## alpha-germanium(II) telluride, neutral germanium on the tellurium site, under -1.6% of biaxial strain in the (0001) plane, 32-atom cell
DFT-PBEsol results
average outward movement of the atoms coordinating the defect site: -0.208 Å
maximum change in position of a host atom: 0.307 Å

## C15 TaV2 (#227), neutral vanadium-site vacancy, 24-atom cell
DFT-PBE results
average outward movement of the atoms coordinating the defect site: -0.146 Å
maximum change in position of a host atom: 0.168 Å

## In2Ga4N3As3 (#156), neutral arsenic on the indium site (3-fold site), 36-atom cell
DFT-PBE results
average outward movement of the atoms coordinating the defect site: 0.006 Å
maximum change in position of a host atom: 0.178 Å

## Janus PtSSe (P3m1), neutral S-on-Se antisite, 27-atom cell
PBE+D3(BJ) results
average outward movement of the atoms coordinating the defect site: -0.019 Å
maximum change in position of a host atom: 0.033 Å

## LiGaS2 (R3m), neutral Ga vacancy, 28-atom cell
DFT-PBE results
average outward movement of the atoms coordinating the defect site: 0.149 Å
maximum change in position of a host atom: 0.377 Å

## NbC (F-43m), neutral C vacancy, 32-atom cell
DFT-PBE results
average outward movement of the atoms coordinating the defect site: -0.008 Å
maximum change in position of a host atom: 0.073 Å

## NbWSe3Te (P3m1), neutral Se vacancy (site 2 of 3), 24-atom cell
PBE+D3(BJ) results
average outward movement of the atoms coordinating the defect site: 0.167 Å
maximum change in position of a host atom: 0.201 Å

## TiNi5 (F-43m), neutral Ti vacancy, 24-atom cell
DFT (LDA) results
average outward movement of the atoms coordinating the defect site: 0.014 Å
maximum change in position of a host atom: 0.061 Å

## CuAu-I ordered InGaAs2 (P-4m2), neutral Ga vacancy, 32-atom cell
DFT (r2SCAN) results
average outward movement of the atoms coordinating the defect site: -0.178 Å
maximum change in position of a host atom: 0.211 Å

## NaLiAg2Cl4 (#25), neutral silver on the lithium site, 32-atom cell
DFT-PBEsol results
average outward movement of the atoms coordinating the defect site: 0.079 Å
maximum change in position of a host atom: 0.105 Å

## Sn3Ge3N8 (#146), neutral nitrogen-site vacancy (next to 3 Sn), 28-atom cell
DFT-PBE results
average outward movement of the atoms coordinating the defect site: -0.195 Å
maximum change in position of a host atom: 0.198 Å

## TaNbC2 (#25), neutral niobium on the tantalum site, 32-atom cell
DFT-PBEsol results
average outward movement of the atoms coordinating the defect site: 0.007 Å
maximum change in position of a host atom: 0.007 Å

## RhCo (#166), neutral cobalt-site vacancy, 32-atom cell
DFT-PBE results
average outward movement of the atoms coordinating the defect site: -0.007 Å
maximum change in position of a host atom: 0.028 Å

## Mg3Zn2O5 (#166), neutral magnesium on the zinc site, 40-atom cell
DFT-PBEsol results
average outward movement of the atoms coordinating the defect site: -0.018 Å
maximum change in position of a host atom: 0.024 Å

## CsLaZnTe3 (Cmcm), neutral Cs vacancy, 36-atom cell
DFT-PBE results
average outward movement of the atoms coordinating the defect site: 0.003 Å
maximum change in position of a host atom: 0.190 Å

## GaAlP2 (#115), neutral phosphorus-site vacancy, 32-atom cell
DFT-PBEsol results
average outward movement of the atoms coordinating the defect site: -0.221 Å
maximum change in position of a host atom: 0.240 Å

## SnGe4Si (#156), neutral germanium on the silicon site, 24-atom cell
DFT-PBEsol results
average outward movement of the atoms coordinating the defect site: 0.036 Å
maximum change in position of a host atom: 0.041 Å

## TaMo2ReS8 (#25), neutral tantalum on the molybdenum site (site 2 of 2), 24-atom cell
r2SCAN+D3(BJ) results
average outward movement of the atoms coordinating the defect site: 0.022 Å
maximum change in position of a host atom: 0.029 Å

## GaAlAs2 (#10), neutral aluminum-site vacancy, 32-atom cell
DFT-PBEsol results
average outward movement of the atoms coordinating the defect site: -0.048 Å
maximum change in position of a host atom: 0.670 Å

## MgBi2TiO6 (#146), neutral titanium on the bismuth site (site 2 of 2), 30-atom cell
DFT (LDA) results
average outward movement of the atoms coordinating the defect site: -0.275 Å
maximum change in position of a host atom: 0.478 Å

## MgHf (R-3m), neutral Mg vacancy, 32-atom cell
DFT (r2SCAN) results
average outward movement of the atoms coordinating the defect site: -0.032 Å
maximum change in position of a host atom: 0.061 Å

## HfTaC2 (#166), neutral tantalum on the hafnium site, 28-atom cell
DFT-PBEsol results
average outward movement of the atoms coordinating the defect site: -0.032 Å
maximum change in position of a host atom: 0.033 Å

## mitrofanovite Pt3Te4 (R-3m), neutral Te vacancy (site 1 of 2), 28-atom cell
DFT-PBE results
average outward movement of the atoms coordinating the defect site: 0.080 Å
maximum change in position of a host atom: 0.297 Å

## Mg2GeSiO6 (#146), neutral silicon on the magnesium site (site 2 of 2), 40-atom cell
DFT-PBEsol results
average outward movement of the atoms coordinating the defect site: 0.076 Å
maximum change in position of a host atom: 0.110 Å

## WSeTe (#187), neutral selenium on the tellurium site, 24-atom cell
rev-vdW-DF2 results
average outward movement of the atoms coordinating the defect site: -0.038 Å
maximum change in position of a host atom: 0.040 Å

## Cd4HgSe2Te3 (#44), neutral selenium-site vacancy (site 2 of 2), 30-atom cell
DFT (r2SCAN) results
average outward movement of the atoms coordinating the defect site: -0.029 Å
maximum change in position of a host atom: 0.845 Å

## MgCd2ZnS4 (#156), neutral zinc-site vacancy, 32-atom cell
DFT (r2SCAN) results
average outward movement of the atoms coordinating the defect site: 0.163 Å
maximum change in position of a host atom: 0.283 Å

## scandium orthotantalate (#65), neutral oxygen-site vacancy (next to 1 Sc and 2 Ta), under -1.6% of biaxial strain in the (001) plane ({001} on the underlying tetragonal axes), 24-atom cell
DFT-PBEsol results
average outward movement of the atoms coordinating the defect site: 0.018 Å
maximum change in position of a host atom: 0.219 Å

## Hf5ZrN6 (#164), neutral hafnium-site vacancy (site 1 of 3), 36-atom cell
DFT-PBE results
average outward movement of the atoms coordinating the defect site: 0.083 Å
maximum change in position of a host atom: 0.089 Å

## Al4PAs3 (#25), neutral phosphorus on the aluminum site (next to 4 As), 32-atom cell
DFT-PBE results
average outward movement of the atoms coordinating the defect site: 0.060 Å
maximum change in position of a host atom: 0.066 Å

## GeSb2SeTe3 (R3m), neutral Se vacancy, under -1.5% of biaxial strain in the (0001) plane (on the ordered crystal's own axes), 28-atom cell
rVV10 results
average outward movement of the atoms coordinating the defect site: -0.070 Å
maximum change in position of a host atom: 0.157 Å

## GaAl6PAs6 (Imm2), neutral Al vacancy (site 3 of 6), 28-atom cell
DFT-PBE results
average outward movement of the atoms coordinating the defect site: -0.096 Å
maximum change in position of a host atom: 0.120 Å